Calculated properties

At the DFT-PBEsol level, rhombohedral La2FeAlO6 (lanthanum iron aluminum oxide) (R-3) (remark: doubtful: the run may have ended in a false, metastable or unconverged electronic or spin state) shows a formation energy of -2.9 eV per atom.

At the SevenNet-l3i5 (machine-learned potential) level, normal spinel magnesium orthostannate shows a formation energy of -2.2 eV per atom.

According to MACE-MPA-0 (machine-learned potential), rhombohedral Sc2CO (R-3m) has a formation energy of -2.0 eV per atom.

According to MACE-MPA-0 (machine-learned potential), hexagonal Nb5MoN6 (niobium molybdenum nitride) (P-6m2) has a formation energy of -1.0 eV per atom.

At the PBE+D3(BJ) level, monoclinic Cu2ZnCl6 (copper zinc chloride) (C2/m) shows a formation energy of -0.7 eV per atom.

At the DFT-PBEsol level, Ru3SnC (Pm-3m) shows a formation energy of 0.0 eV per atom.

At the DFT-PBE level, rhombohedral Ag2Li3Cl4Br (R3m) shows a formation energy of -1.3 eV per atom.

According to DFT (LDA), hexagonal molybdenum phosphide (P-6m2) (remark: doubtful: it includes the strain energy of another functional's geometry) has a formation energy of -0.8 eV per atom.